DFT results

otherwise hydrogen-saturated 2×1 silicon (001) surface, band of the antisymmetric Ge-H stretch of GeH3 bonded to Ge (2 modes per cell) at the reacting site after the step Ge2H6(g) → Ge2H5* + H* (at the two atoms of one dimer (bare Si and bare Si)), cell area 2.4 nm²; rev-vdW-DF2 (remark: the product may have lower forms); intensity-weighted average harmonic wavenumber 2073 cm^-1
gallium nitride (GaN), Sn_Ga-Li_Ga complex, charge -1, Cs symmetry, local vibrational mode: the highest of 9, mostly of atoms other than the defect's Li; DFT-r2SCAN (remark: may lie within the host's longitudinal optical band); harmonic vibrational frequency 764 cm^-1
β-Si3N4(0001) functionalized with NH2 at 6.0/nm² and NH at 6.0/nm², band of the bend of NH bonded to two Si (the 3rd highest in wavenumber of 3 such; one mode per cell) at the reacting site after the step N-HfCl3* + NH3 → N-HfCl2(NH2)* + HCl (earlier: HfCl4 binds at N-H and loses Cl as HCl), cell area 1.5 nm²; DFT-PBEsol (remark: such values missed their lab check in r2SCAN+rVV10; the product may have lower forms; less sure, as it couples to atoms that were held); harmonic frequency 705 cm^-1
SiO2(101) (α-cristobalite, 4.9 single silanols/nm²), band of the O-H stretch of OH bonded to Si (one mode per cell) at the reacting site after the step O-H* + HfCp2Cl2 → O-Hf(C5H5)2Cl* + HCl, cell area 1.6 nm²; r²SCAN+rVV10 (remark: such values missed their lab check in r2SCAN+rVV10; the product may have lower forms); harmonic frequency 3811 cm^-1; 0→1 transition wavenumber (Morse oscillator estimate) 3626 cm^-1; harmonic wavenumber after deuteration (H → D) 2775 cm^-1
bare Mo(110), band of the O-C stretch of CH3 bonded to O (one mode per cell) at the reacting site before the step OMe* → O* + CH3* (earlier: OMe is adsorbed alone), 1.1 nm² cell; rev-vdW-DF2 (remark: such values missed their lab check in r2SCAN+rVV10); harmonic frequency 973 cm^-1
hydroxylated α-Al2O3(0001) surface with 15.3 bridging OH groups per nm², band of the O-H stretch of hydrogen-bonded OH bonded to two Al (the higher in wavenumber of 2 such; one mode per cell) at the reacting site after the step O-SiMe3* + ZnEt2 → O-ZnEt* + SiMe3Et (earlier: SiMe3(NMe2) binds at O-H and loses NMe2 as HNMe2), cell area 1.4 nm²; r²SCAN+rVV10 (remark: such values missed their lab check in r2SCAN+rVV10; the product may have lower forms); harmonic frequency 3751 cm^-1; harmonic wavenumber after deuteration (H → D) 2727 cm^-1
HfZrO4 in Pc, La on Hf's site next to interstitial H, polar orthorhombic phase, Hf and Zr in alternate (001) planes, charge -2, C1 symmetry, local vibrational mode: the 3rd highest of 3; DFT-r2SCAN; harmonic vibrational frequency 1139 cm^-1; harmonic wavenumber with deuterium substituted for the hydrogen atom of the defect 846 cm^-1; harmonic LVM frequency with one ¹⁶O located 2.22 Å from the defect H replaced by ¹⁸O 1137 cm^-1
gallium arsenide (GaAs), N_i defect, charge -1, Cs symmetry, local vibrational mode: the highest of 3; PBEsol at r²SCAN's lattice; harmonic frequency calculated in the 64-atom host supercell with one k-point 780 cm^-1
iridium(111) carrying a quarter monolayer of oxygen in fcc hollows, (2×2), band of the symmetric Pt-C stretch of CH3 bonded to Pt (one mode per cell) at the reacting site after the step Pt(MeCp)Me3 → C9H15Pt* + H* (Pt(MeCp)Me3 dissociates at a C-H bond of the ring's methyl), cell area 1.0 nm²; rev-vdW-DF2 (remark: such values missed their lab check in r2SCAN+rVV10; the product may have lower forms); harmonic frequency 553 cm^-1
zinc-blende ZnS in F-43m, #216, V_Zn-Al_Zn complex, charge -1, Cs symmetry, local vibrational mode: the 3rd highest of 5 found about its light atoms; RPBE at r²SCAN's lattice (remark: the defect has a further local mode, which wasn't calculated); harmonic frequency calculated in the 64-atom host supercell with one k-point 414 cm^-1
OH-covered monoclinic HfO2(-111) (2.3 terminal OH nm⁻², 2.3 bridging OH nm⁻²), band of the antisymmetric Ru-C stretch of CH bonded to two C and Ru (one mode per cell) at the reacting site after the step O-H* + RuCp2 → O-Ru(C5H5)* + CpH, cell area 1.3 nm²; r²SCAN+rVV10 (remark: such values missed their lab check in r2SCAN+rVV10; the product may have lower forms; less sure, as it couples to atoms that were held); harmonic frequency 405 cm^-1; harmonic wavenumber after deuteration (H → D) 390 cm^-1
bare Ru(0001), band of the antisymmetric Ru-C stretch of CH2 bonded to three Ru (the lower in wavenumber of 2 such; one mode per cell) at the reacting site after the step Me* → CH2* + H* (earlier: Me is adsorbed alone), 1.0 nm² cell; rev-vdW-DF2 (remark: such values missed their lab check in r2SCAN+rVV10; the product may have lower forms); harmonic frequency 330 cm^-1
alpha-quartz GeO2 in P3_121, #152, H_i-V_Ge complex, charge -3, C1 symmetry, local vibrational mode: the 2nd highest of 3, a bend or wag of H across its bond to O; HSE06 at r²SCAN's lattice; harmonic frequency calculated in the 72-atom host supercell with one k-point 1316 cm^-1
hafnon (HfSiO4), V_Hf-P_Si complex, charge -3, C2v symmetry, local vibrational mode: the highest of 2; HSE06 at r²SCAN's lattice (remark: its lab check passed, but had no case like this); harmonic vibrational frequency 1216 cm^-1
zinc-blende ZnSe in F-43m, vacancy of Zn next to interstitial H, charge -1, C3v symmetry, local vibrational mode: the 2nd highest of 2, a bend or wag of H across its bond to Se, 2-fold degenerate; RPBE at r²SCAN's lattice; harmonic frequency calculated in the 64-atom host supercell with one k-point 482 cm^-1
hydroxylated hexagonal La2O3(0001) with 10.0 × 10¹⁴ OH per cm², band of the O-H stretch of OH bonded to two La (one mode per cell) at the reacting site after the step O-H* + MoO2Cl2 → O-MoO2Cl* + HCl, cell area 1.2 nm²; DFT-PBEsol (remark: such values missed their lab check in r2SCAN+rVV10; one of several forms of this termination; the product may have lower forms); harmonic frequency 3711 cm^-1
OH-terminated amorphous InGaZnO4 (6.9 OH nm⁻²), band of the Ga-O stretch of O bonded to Ga and W (mixed with the W-O stretch of O bonded to Ga and W; one mode per cell) at the reacting site after the step O-H* + O-WF5* → (O)2WF4* + HF (earlier: WF6 binds at O-H and loses F as HF), cell area 1.2 nm²; rev-vdW-DF2 (remark: such values missed their lab check in r2SCAN+rVV10; one small patch, and a learned potential made the glass; the product may have lower forms); harmonic frequency 476 cm^-1